First-principles data

Calculations on LiInPI (space group R3m) with PET-OMat-S (machine-learned potential) (remark: without LO-TO splitting) yield a highest Γ-point phonon frequency of 278 cm-1.